Simulation summary

r2SCAN run on Y5Rh2Au2 (Cmce) finished: reflectance at 450 nm = 51 %, reflectance at 550 nm = 53 %, reflectance at 633 nm = 56 %, reflectance at 650 nm = 57 %
r2SCAN run on SrSn2 (Fd-3m) finished: Sr 4d projected DOS at the Fermi level (states/eV per Sr atom) = 0.17, Sn 5s projected DOS at the Fermi level (states/eV per Sn atom) = 0.079, Sn 5p projected DOS at the Fermi level (states/eV per Sn atom) = 0.26
r²SCAN+rVV10 run on K2CuTe2 (C2/m) finished: main component Vzz of the EFG tensor at Cu = 3.05 ×10²¹ V/m², η of the EFG at Cu = 0.13, absolute value of eQV_zz/h at the copper nucleus = 16.2 MHz, highest NQR transition frequency for Cu = 8.14 MHz
r²SCAN+U run on BaDy2NiO5 (Immm) finished: elastic modulus c44 = 61.7 GPa, elastic modulus c55 = 103 GPa, elastic modulus c66 = 47.3 GPa
r2SCAN run on CaCu3Se3 (R-3) finished: V/N = 20 Å³/atom
r2SCAN run on Ac5Os2O12 (C2/m) finished: average Bader charge of Ac = 2.27 e, average Bader charge of Os = 2.04 e, average Bader charge of O = -1.28 e
r²SCAN+rVV10 run on C3H6IN3S2 (C2/c) finished: calculated band gap = 2.7 eV
r2SCAN run on MgTi2Fe8Ga (R3m) finished: main component Vzz of the EFG tensor at Mg = 0.02 ×10²¹ V/m², main component Vzz of the EFG tensor at Ga = -0.33 ×10²¹ V/m², η of the EFG at Ga = 0.00, absolute value of eQV_zz/h at the gallium nucleus = 1.36 MHz, highest NQR transition frequency for Ga = 0.681 MHz